Computed values

r2SCAN, for the best-conducting or the mean polarisation predicts that Al6Ga2Fe in P-62m (remark: above a zero of ε1 at 1.26 eV that is too damped to count) has a lowest plasmon energy for the electric field along the most conductive direction or averaged over directions of 16.36 eV.

r2SCAN, for the best-conducting or the mean polarisation gives Ta3In2S6 in P-62m (remark: above a zero of ε1 at 0.65 eV that is too damped to count) a lowest plasmon energy for the electric field along the most conductive direction or averaged over directions of 19.87 eV.

r2SCAN, for the best-conducting or the mean polarisation predicts that Zr3S in Cmcm (remark: above a zero of ε1 at 0.38 eV that is too damped to count) has a lowest plasmon energy for the electric field along the most conductive direction or averaged over directions of 7.79 eV.

r2SCAN, for the best-conducting or the mean polarisation gives Zn2Ni6C in Fm-3m (remark: above a zero of ε1 at 0.21 eV that is too damped to count) a lowest plasmon energy for the electric field along the most conductive direction or averaged over directions of 14.85 eV.